r2SCAN+rVV10, for the best-conducting or the mean polarisation run on low-temperature covellite (CuS) finished: ħω_p of the lowest plasmon (most conductive polarisation or polarisation average) = 1.83 eV
r2SCAN, for the best-conducting or the mean polarisation run on hexagonal PbNbS2 (space group P63/mmc, No. 194) finished: ħω_p of the lowest plasmon (most conductive polarisation or polarisation average) = 18.74 eV
r2SCAN, for the best-conducting or the mean polarisation run on tetragonal Ta3Si2 (space group P4/mbm, No. 127) (remark: above a zero of ε1 at 1.36 eV that is too damped to count) finished: ħω_p of the lowest plasmon (most conductive polarisation or polarisation average) = 21.29 eV
r2SCAN, for the best-conducting or the mean polarisation run on monoclinic Rh2Al9 (space group P21/c, No. 14) (remark: above a zero of ε1 at 1.00 eV that is too damped to count) finished: ħω_p of the lowest plasmon (most conductive polarisation or polarisation average) = 17.80 eV